Compound & Symmetry & Functional & Calculated E$_{g}$ (direct) [eV] \\
\hline
trigonal ordered Rb$_{0.5}$Na$_{0.5}$PbP & P3m1 & HSE06 & 0.929 \\
monoclinic C$_{8}$H$_{4}$N$_{2}$S$_{2}$ & P2$_{1}$/c & rVV10 & 2.799 \\